According to PBEsol ΔSCF on r2SCAN+rVV10 geometries, a surface Si atom (bonded to 3 O, and to O of the adsorbate; 3.3 Å below the adsorbate-free surface's top heavy atom) beside reacted Hf(OMe)4 (split into C3H9HfO3 (on O) and CH3O (on Si)) on amorphous SiO$_{2}$ with a surface fluorine density of 4.1 nm⁻² (adsorbate coverage of 0.69 per nm²) (remark: its lab check passed, but had no case like this; one small patch, and a learned potential made the glass; the surface is metastable, as it has a lower form; other products may be lower) has a Si 2p3/2 BE (vs. E$_{vac}$ of the adsorbate-free surface, one-point calibration to experiment) of 108.95 eV and a Si 2p3/2 binding energy shift relative to the substrate peak of -0.30 eV. At the r2SCAN ΔSCF on r2SCAN+rVV10 geometries level, a surface Si atom (bonded to O and 2 Si, and to O of the adsorbate; 1.4 Å below the adsorbate-free surface's top heavy atom) beside reacted acetylacetone (enol) (inserted into a surface Si-Si bond) on silicon (100) surface (2×1) whose dimers each carry one hydrogen atom and one OH group, with all the groups on the same side of the row (adsorbate coverage of 0.85 per nm²) (remark: other products may be lower) shows a Si 2p3/2 BE (vs. E$_{vac}$ of the adsorbate-free surface, one-point calibration to experiment) of 105.38 eV, a Si 2p3/2 binding energy shift relative to the substrate peak of 1.81 eV, a ΔBE_initial(Si 2p3/2) vs. substrate peak of 1.05 eV and a core-hole screening contribution to the Si 2p3/2 BE shift relative to the substrate signal of 0.76 eV.